{"compound": "ordered Mg₀.₇₅Cd₀.₂₅", "space_group": "Pm-3m", "system": "(111) surface, film thickness 5.0 Å", "method": "r2SCAN", "remark": "doubtful", "DOS within ~0.2 eV of EF [states/eV per atom]": 0.385}